At the r2SCAN level, cubic BaAgGa (space group P213, no. 198) shows an intensity reflection coefficient at 450 nm of 51 %, an intensity reflection coefficient at 550 nm of 57 %, an intensity reflection coefficient at 633 nm of 56 % and an intensity reflection coefficient at 650 nm of 55 %.

According to r2SCAN, ScZnAl (space group Imma) has an intensity reflection coefficient at 450 nm of 46 %, an intensity reflection coefficient at 550 nm of 51 %, an intensity reflection coefficient at 633 nm of 54 % and an intensity reflection coefficient at 650 nm of 55 %.

According to r2SCAN, hexagonal Y2Co3Ga (space group P63/mmc, no. 194) has an intensity reflection coefficient at 450 nm of 55 %, an intensity reflection coefficient at 550 nm of 54 %, an intensity reflection coefficient at 633 nm of 59 % and an intensity reflection coefficient at 650 nm of 59 %.

According to r2SCAN, Y2Ge5 (space group Pmmn) has an intensity reflection coefficient at 450 nm of 51 %, an intensity reflection coefficient at 550 nm of 58 %, an intensity reflection coefficient at 633 nm of 62 % and an intensity reflection coefficient at 650 nm of 62 %.

According to r2SCAN, orthorhombic Pd8Al2Ge (space group Immm, no. 71) has an intensity reflection coefficient at 450 nm of 56 %, an intensity reflection coefficient at 550 nm of 61 %, an intensity reflection coefficient at 633 nm of 63 % and an intensity reflection coefficient at 650 nm of 63 %.

According to r2SCAN, monoclinic CaMgAuIn (space group C2/m, no. 12) has an intensity reflection coefficient at 450 nm of 63 %, an intensity reflection coefficient at 550 nm of 59 %, an intensity reflection coefficient at 633 nm of 57 % and an intensity reflection coefficient at 650 nm of 57 %.

According to r2SCAN, monoclinic Sr2Os3B5 (space group C2, no. 5) has an intensity reflection coefficient at 450 nm of 38 %, an intensity reflection coefficient at 550 nm of 38 %, an intensity reflection coefficient at 633 nm of 39 % and an intensity reflection coefficient at 650 nm of 39 %.

According to r²SCAN+rVV10, orthorhombic La2AuTe (space group Cmcm, no. 63) has an intensity reflection coefficient at 450 nm of 22 %, an intensity reflection coefficient at 550 nm of 29 %, an intensity reflection coefficient at 633 nm of 41 % and an intensity reflection coefficient at 650 nm of 43 %.